Task: estimate the DFT-r2SCAN result for hexagonal Ni3Ge [P63/mmc].
Answer: bulk modulus B_0 215 GPa

Task: estimate the r2SCAN+U result for rhombohedral Lu4HfTi3O14 [R-3m].
Answer: bulk modulus B_0 203 GPa